Task: estimate the optB88-vdW//r2SCAN+rVV10 result for the reaction Hf(NMe2)4 → C8H23HfN4* + H* (by C-H scission; Hf(NMe2)4 = tetrakis(dimethylamido)hafnium) on Ru(0001), with a full layer of H in fcc hollows (1.01 nm² cell) (remark: not checked against measurements).
Answer: energy of the adsorbed products relative to the separated reactants -0.46 eV

Task: estimate the rev-vdW-DF2//r2SCAN+rVV10 result for SiH3(NSi2H6) adsorbed on a full inhibitor layer of butanethiol (bound by BuSH → C4H9S* + ½ H2; 6.1 per nm²), less one molecule per cell, on clean W(110) (surface cell area 1.48 nm²) (remark: not checked against measurements; its electronic state is in doubt; the reference layer relaxed to a lower form).
Answer: molecular E_ads, negative for exothermic adsorption -0.39 eV

Task: estimate the HSE06-D3(BJ)//r2SCAN+rVV10 result for diethylzinc adsorbed on a full inhibitor layer of (dimethylamino)trimethylsilane (bound by SiMe3(NMe2) + H* → SiC3H9* + C2H7N; 2.7 per nm²), less one molecule per cell, on a-Al₂O₃ with an OH site density of 7.2 sites/nm² (surface cell area 1.11 nm²) (remark: not checked against measurements; one patch of a glass that a learned potential made; the slab has a lower form).
Answer: molecular E_ads, negative for exothermic adsorption -1.25 eV

Q: What does rev-vdW-DF2//r2SCAN+rVV10 give for the reaction HfCp(NMe2)3 → Hf(C5H5)(NMe2)2* + NMe2* (HfCp(NMe2)3 = (cyclopentadienyl)tris(dimethylamido)hafnium) at a full inhibitor layer of isopropanol (bound by iPrOH → C3H7O* + ½ H2; 3.4 per nm²), less one molecule per cell, on clean Cu(111) (surface cell area 1.48 nm²) (remark: not checked against measurements; a lower path may exist; the inhibitors move aside, over an unknown barrier)?
A: The transition-state energy relative to the separated reactants is 1.56 eV, the surface reaction barrier starting from the adsorbed state is 2.49 eV and the shift of the transition-state energy by the inhibitor, inhibited less uninhibited surface, each at its best site is 1.75 eV.

Q: What does optB88-vdW//r2SCAN+rVV10 give for the reaction [C4H9S]* + MoO2Cl2 → Cl* + [C4H9S]MoO2Cl at a full inhibitor layer of butanethiol (bound by BuSH → C4H9S* + ½ H2; 5.6 per nm²) on bare TiN(100) (1.78 nm² cell) (remark: not checked against measurements; from a constrained structure, not a true saddle; the reference layer relaxed to a lower form; the top may be a constrained point on the way into the layer)?
A: The transition-state energy relative to the separated reactants is 1.02 eV.

Task: estimate the transition-state theory on rev-vdW-DF2//r2SCAN+rVV10 result for the reaction Si-H* + HfCl4 → Si-HfCl3* + HCl on hydrogen-terminated silicon (110) surface with one H atom on each topmost Si (surface cell area 1.25 nm², p = 10 Pa) (remark: this method missed its lab check on sticking probabilities; with estimated vibrations).
Answer: log10 k_fwd (k_fwd in s⁻¹, adsorbed reactant) at 250 °C -7.9

Task: estimate the transition-state theory on rev-vdW-DF2//r2SCAN+rVV10 result for the reaction [C5H14NSi]* + Ta(NtBu)(NMe2)3 → NMe2* + [C5H14NSi]Ta(NtBu)(NMe2)2* (Ta(NtBu)(NMe2)3 = (tert-butylimido)tris(dimethylamido)tantalum) at a full inhibitor layer of (dimethylamino)trimethylsilane (bound by SiMe3(NMe2) → SiC5H14N* + ½ H2; 2.0 per nm²) on clean Mo(110) (surface cell area 1.54 nm², p = 10 Pa) (remark: not checked against measurements; an unconfirmed saddle; with estimated vibrations).
Answer: log10 k_fwd (k_fwd in s⁻¹, adsorbed reactant) at 250 °C -9.9

Task: estimate the transition-state theory on HSE06-D3(BJ)//r2SCAN+rVV10 result for H2O adsorbed on a full inhibitor layer of 2,2,6,6-tetramethyl-3,5-heptanedione (enol) (bound by Hthd + OH* → C11H19O2* + H2O; 1.7 per nm²) on a-HfO₂ with an OH site density of 6.7 sites/nm² (surface cell area 1.19 nm², p = 10 Pa) (remark: r2SCAN+rVV10 missed its lab check on layers' densities and losses; one patch of a glass that a learned potential made).
Answer: base-10 logarithm of the equilibrium fractional coverage of the intact adsorbate at 250 °C, without reactions -3.3